Simulation summary

- low-density a-InGaZnO4 model with ρ = 5.53 g·cm⁻³, In atom (bonded to 5 O; 2.90 Å from the defect) at interstitial H (charge -1; as a hydroxyl; nearest metals Ga at 2.3 Å, Zn at 2.4 Å, Zn at 2.7 Å, Ga at 2.8 Å and In at 2.9 Å): r²SCAN (remark: not checked against measurements; a learned potential made the glass; metals trap two of the electrons, and in HSE06 such forms are almost never as stable as charge +1; without the cell's charged background, about 0.2 eV higher per unit of positive charge; with the core hole its sign may differ) initial-state In 1s binding energy relative to the average for indium in the defect-free film 0.09 eV, ΔEB(In 1s, initial state) with respect to the same site in the defect-free cell 0.15 eV